[r²SCAN+rVV10 with HSE06 band edges] hexagonal Ti(0001)/tetragonal CdZnTe2(100) [zincblende (110)] contact (remark: this method failed a lab check: a barrier's change between two metals on one substrate): n-SBH = 0.834 eV, p-SBH = 0.695 eV
[r²SCAN+rVV10 with HSE06 band edges] cubic LuPd(100)/cubic LiCl(100) contact (remark: this method failed a lab check: a barrier's change between two metals on one substrate): n-SBH = 3.26 eV, p-SBH = 4.64 eV
[r²SCAN+rVV10 with HSE06 band edges] hexagonal Ti(10-11)/orthorhombic AlGaN2(010) [wurtzite (10-10)] contact (remark: this method failed a lab check: a barrier's change between two metals on one substrate): n-SBH = 2.00 eV, p-SBH = 2.39 eV
[r²SCAN+rVV10 with HSE06 band edges] hexagonal Co(0001)/B3 AlSb(111)B contact, coincidence cell 2 (remark: this method failed a lab check: a barrier's change between two metals on one substrate): n-SBH = 1.09 eV, p-SBH = 0.466 eV
[r²SCAN+rVV10 with HSE06 band edges] cubic TmMg(110)/cubic CdF2(110) contact (remark: this method failed a lab check: a barrier's change between two metals on one substrate; 4f levels left out): n-SBH = -0.0986 eV, p-SBH = 5.32 eV
[r²SCAN with HSE06 band edges] Sc3Si5 on SiGe(001) (remark: this method failed a lab check: a barrier's change between two contacts on one III–V crystal; this method failed a lab check: a barrier's change between two nitrides or other such compounds on Si or Ge): n-SBH = 0.308 eV, p-SBH = 0.726 eV
[r²SCAN+rVV10 with HSE06 band edges] cubic TiN(100)/cubic SrTiO3(100) contact, coincidence cell 2 (remark: this method failed a lab check: a barrier's change between two metals on one substrate): n-SBH = 0.125 eV, p-SBH = 3.21 eV
[r²SCAN+rVV10 with HSE06 band edges] 1L-MoSSe (Se side down) contacted by NbS2 (remark: this method failed a lab check: a barrier's change between two contacts, against spectra): n-SBH = 1.80 eV, p-SBH = 0.143 eV
[r²SCAN with HSE06 band edges] PdCoO2 on Ge(001) (remark: this method failed a lab check: a barrier's change between two nitrides or other such compounds on Si or Ge): n-SBH = 0.454 eV, p-SBH = 0.198 eV
[r²SCAN+rVV10 with HSE06 band edges] Cmcm TiSi2(010) on F-43m TiCoSb(110) (remark: this method failed a lab check: a barrier's change between two metals on one substrate): n-SBH = 0.469 eV, p-SBH = 0.931 eV
[r²SCAN+rVV10 with HSE06 band edges] face-centered cubic Pt(111)/hexagonal ZnS(0001)A [4H polytype] contact (remark: this method failed a lab check: a barrier's change between two metals on one substrate): n-SBH = 2.30 eV, p-SBH = 1.14 eV [experiment: Pt on ZnS: Schottky barrier for electrons = 1.84 eV (300 K)]
[r²SCAN+rVV10 with HSE06 band edges] cubic LaPd3(110)/cubic BAs(110) contact (remark: this method failed a lab check: a barrier's change between two metals on one substrate): n-SBH = 1.42 eV, p-SBH = 0.339 eV
[r²SCAN with HSE06 band edges] Si(001)/Zn interface: n-SBH = 0.554 eV, p-SBH = 0.565 eV [experiment: Zn on Si: Schottky barrier for electrons = 0.75 eV (300 K, n-type), Schottky barrier for holes = 0.5 eV (p-type)]
[r²SCAN with HSE06 band edges] SiGe(110)/BaSi interface: n-SBH = 0.685 eV, p-SBH = 0.349 eV
[r²SCAN+rVV10 with HSE06 band edges] hexagonal LaZn5(10-10)/rhombohedral CdCl2(0001) contact (remark: this method failed a lab check: a barrier's change between two metals on one substrate): n-SBH = 0.792 eV, p-SBH = 4.07 eV
[r²SCAN+rVV10 with HSE06 band edges] orthorhombic Ru4Si3(001)/orthorhombic AlGaN2(010) [wurtzite (10-10)] contact (remark: this method failed a lab check: a barrier's change between two metals on one substrate): n-SBH = 1.90 eV, p-SBH = 2.49 eV